crystal  system  functional  remark  result
non-crystalline InGaZnO₄ carrying 6.9 OH per nm² of surface  surface O atom (bonded to In, and to Hf of the adsorbate; 0.2 Å above the adsorbate-free surface's top heavy atom) beside the adsorbed product of the step O-H* + O-HfCl3* → (O)2HfCl2* + HCl (earlier: HfCl4 binds at O-H and loses Cl as HCl), surface concentration Γ = 0.86 nm⁻²  r2SCAN ΔSCF on r2SCAN+rVV10 geometries  its lab check passed, but had no case like this; one small patch, and a learned potential made the glass; the surface is metastable, as it has a lower form; the product may have lower forms  O 1s core-level binding energy (CLBE, from the surface's pre-adsorption vacuum level, aligned to one measured peak) 534.61 eV; O 1s binding energy shift relative to the substrate peak 0.06 eV; O 1s XPS shift due to initial-state effects, measured from the substrate's own peak -0.33 eV; final-state contribution to the O 1s core-level shift relative to the substrate peak 0.39 eV
monoclinic (P21/c) HfO2 with Ce on 6.25% of the cation sites  clamped to the polar phase's (001) plane at -1% biaxial strain, in its own lowest orientation, one quasi-random Hf30Ce2O64 cell  HSE06 on r2SCAN+rVV10 geometries  not checked against measurements  calculated band-gap energy (counting any defect levels) 4.24 eV
Si(100)-(2×1), with one OH and one H on each dimer, and every OH on the same side of the row  reacted Zr(NMe2)4 (turned into C8H25N4Zr (with H from the slab, on O)), coverage 0.85 per nm²  r2SCAN on r2SCAN+rVV10 geometries  other products may be lower  change in the vacuum energy level from the adsorbate-free to the adsorbate-covered surface -0.58 eV
corundum (Al₂O₃)  Ba_Al, off-centre Ba configuration, q = -1, n_def = 1 × 10^20 cm^-3, phonon–electron scattering omitted, directional avg.  HSE06 (partly with r2SCAN force constants) + T-matrix and Boltzmann transport  the same calculation in r2SCAN missed its lab check on dopants that give free carriers; the defect's scattering is probably a little low  κL reduction at 300 K 34 %; added lattice thermal resistivity Δ(1/κL) at 300 K 14 m K/kW